At the PET-OMat-S (machine-learned potential) level, NbCo<sub>4</sub>Ru<sub>5</sub> (space group #123) shows a bulk modulus B of 232 GPa.
At the GGA-PBEsol level, Li<sub>5</sub>MnPt<sub>6</sub> (space group #71) (NSP calculation) shows an a-axis length of 3.882 Å, a b lattice parameter of 7.139 Å, a length of lattice vector c of 11.40 Å, a mass density of 13.25 g/cc and a mean nearest-neighbour (NN) spacing of 2.554 Å.